Simulation summary

| formula | symmetry | theory | average distance from Zn to its 4 nearest neighbors [angstrom] | average distance from Hg to its 4 nearest neighbors [angstrom] |
|---|---|---|---|---|
| CdZnHg<sub>2</sub>Se<sub>3</sub>Te | #8 | r²SCAN | 2.553 | 2.705 |